First-principles data

AM05 predicts that Cu2C (space group Pnnm) has a ΔEf of 0.92 eV/atom.
DFT-PBEsol predicts that C14 Laves phase Fe2Ti (space group P6_3/mmc) (+2% biaxial strain in the (11-20) plane, other dimensions held) has an average nearest-neighbor distance ⟨dNN⟩ of 2.456 Å, a shortest center-to-vertex distance in the Ti coordination polyhedron of 2.732 Å and a longest Ti–neighbour distance in the first coordination sphere of 2.893 Å.
DFT-PBEsol gives ordered In0.5Al0.5P0.5As0.5 (space group Pmm2) (+3% shear strain between [100] and [001]) a hole effective mass mh* harmonically averaged over directions of 0.185 m0, a ΔE vs. the undeformed cell of 3.094 meV/atom and a shear stress component of 1.379 GPa.
HSE06@PBE predicts that KLiTa2O6 (space group R32) has a calculated Eg of 4.36 eV.
HSE06@PBE predicts that an isolated sheet of CdTeMoO6 (+1% biaxial strain in its plane) has an EA of 4.03 eV.
DFT-PBE gives Lu2VCrO6 (space group P4/mmm) (on the lattice of Pr2VCrO6) an electronic density of states near the Fermi level (within about 0.2 eV) of 0.335 states/eV per atom, a degree of spin polarisation around EF of 62.18 % and a maximum site-projected spin moment of 2.653 μ_B.
DFT-PBE gives ordered Ta0.5Nb0.5Co2 (space group P-6m2) (+1.6% biaxial strain in the (0001) plane, other dimensions held) an electronic density of states near the Fermi level (within about 0.4 eV) of 1.510 states/eV per atom, a degree of spin polarisation around EF of -11.28 %, a maximum site-projected spin moment of 1.046 μ_B and an average in-plane normal stress (+ tensile, − compressive) of 7.516 GPa.
PBE+D3(BJ) predicts that MoTaS4 (space group C2/m) (+3% uniaxial strain along [010], other dimensions held) has an average nearest-neighbor distance ⟨dNN⟩ of 2.427 Å, a shortest center-to-vertex distance in the S coordination polyhedron of 2.413 Å and a longest S–neighbour distance in the first coordination sphere of 2.460 Å.